Computed values

hybrid DFT (HSE06) run on Ta-Pd compound Ta3Pd2 (space group I4/mmm), +3% biaxial strain in the (100) plane finished: density of states within about 0.2 eV of the Fermi level = 0.492 states/eV per atom
PBEsol+SOC run on MgMn4S4Te (space group I-4m2) finished: density of states within about 0.2 eV of the Fermi level = 0.288 states/eV per atom, largest spin moment on one atom = 4.314 μB, largest orbital moment on one atom, in size = 0.019 μB
DFT (r2SCAN) run on Sn2Hg2SeTe3 (space group I4/mmm) finished: density of states within about 0.2 eV of the Fermi level = 0.316 states/eV per atom
HISS run on Pd-Au-Sn compound PdAuSn6 (space group R-3) finished: density of states within about 0.2 eV of the Fermi level = 0.297 states/eV per atom
DFT (LDA) run on SnMo2Se4Te2 (space group P3m1) finished: density of states within about 0.2 eV of the Fermi level = 0.248 states/eV per atom
SG4 run on Ca-Au-Ag-Tl compound Ca3Au2AgTl3 (space group P-62m) (remark: doubtful) finished: density of states within about 0.2 eV of the Fermi level = 0.538 states/eV per atom
DFT (PBEsol) run on AlB2-type zirconium boride, -2% uniaxial strain along [0001] finished: density of states within about 0.2 eV of the Fermi level = 0.114 states/eV per atom, energy relative to the unstrained cell = 5.198 meV/atom, uniaxial stress, positive in tension = -8.219 GPa
DFT (PBEsol) run on C16 Al2Cu, -1.2% biaxial strain in the (100) plane finished: density of states within about 0.2 eV of the Fermi level = 0.330 states/eV per atom, energy relative to the unstrained cell = 2.845 meV/atom, mean in-plane stress, positive in tension = -2.762 GPa
DFT (LDA) run on vanadium rhenium sulfide V2ReS6 (space group Cm), -1.5% uniaxial strain along [010] finished: density of states within about 0.2 eV of the Fermi level = 0.431 states/eV per atom
DFT (LDA) run on AsGaSe2Te (space group R3m), at 8 GPa finished: density of states within about 0.2 eV of the Fermi level = 0.246 states/eV per atom
MN12-SX run on Zr-Au compound Zr3Au (space group P4/mmm) finished: density of states within about 0.2 eV of the Fermi level = 0.549 states/eV per atom, mean Fermi velocity = 3.749 10⁵ m/s
rev-vdW-DF2 run on MoReS3Se (space group P3m1), at 4 GPa (remark: doubtful: the average over energy may be far from the value at the Fermi level itself, and can even change the other way) finished: density of states within about 0.2 eV of the Fermi level = 0.564 states/eV per atom
OFR2 run on ε-Ti2N (space group P42/mnm) finished: density of states within about 0.2 eV of the Fermi level = 0.471 states/eV per atom
DFT (PBEsol) run on Ir2Rh3Ag (space group P3m1), -0.75% uniaxial strain along [0001] finished: density of states within about 0.2 eV of the Fermi level = 1.217 states/eV per atom, energy relative to the unstrained cell = 0.812 meV/atom, uniaxial stress, positive in tension = -2.478 GPa
r2SCAN+SOC run on Ca-Mg-Zn compound Ca3MgZn3 (space group Imm2) finished: density of states within about 0.2 eV of the Fermi level = 0.661 states/eV per atom
vdW-DF2 run on Cr-Au compound Cr3Au5 (space group Cmmm) (remark: not the ground state) finished: density of states within about 0.2 eV of the Fermi level = 0.834 states/eV per atom, spin polarisation near the Fermi level = 35.10 %, largest spin moment on one atom = 3.588 μB